{"compound": "gaseous NbCl4(OSiMe3)⁺", "system": "doublet, cation of: tetrachloro(trimethylsiloxo)niobium", "method": "ωB97X-D3(BJ)", "minimum Nb–Cl distance between central atom and ligand [angstrom]": 2.232, "longest Nb–Cl distance from the central atom to a ligand [angstrom]": 2.422, "distance between Nb and O [angstrom]": 1.744, "smallest angle between two Nb–Cl bonds at the same Nb atom [degrees]": 63, "maximum Cl-Nb-Cl angle [degrees]": 144, "θ_min(Cl–Nb–O) [degrees]": 105}